First-principles data

HSE06 hybrid DFT predicts that Tl2MnF6 [P4/nmm, tetragonal] has a magnetic moment of 0.00 μ_B/atom. r2SCAN+rVV10 gives zinc gallium selenide [P-42m, tetragonal] a magnetic moment of 0.00 μ_B/atom. r2SCAN+rVV10 gives potassium tetrachloroferrate(III) [F-43m, cubic] a magnetic moment of 0.83 μ_B/atom. r2SCAN meta-GGA predicts that CsNiPb4 [I4/mcm, tetragonal] has a magnetic moment of 0.00 μ_B/atom. r2SCAN+U predicts that Cs3V2F9 [Ama2, orthorhombic] has a magnetic moment of 0.00 μ_B/atom. r2SCAN meta-GGA gives SrPd2GaAl [I4mm, tetragonal] a magnetic moment of 0.00 μ_B/atom. HSE06 hybrid DFT predicts that BiHf2O3F5 [Cm, monoclinic] has a magnetic moment of 0.00 μ_B/atom. r2SCAN meta-GGA gives KNi2S3 [R-3m, rhombohedral] a magnetic moment of 0.00 μ_B/atom. r2SCAN meta-GGA gives Ba3In3Ge20 [Pm-3n, cubic] a magnetic moment of 0.00 μ_B/atom. HSE06 hybrid DFT gives magnesium cyanamide [P63/mmc, hexagonal] a magnetic moment of 0.00 μ_B/atom. r2SCAN meta-GGA gives Au2SnBi [P-6m2] a magnetic moment of 0.00 μ_B/atom. r2SCAN meta-GGA predicts that CoVSe2 [P-4m2, tetragonal] has a magnetic moment of 0.00 μ_B/atom.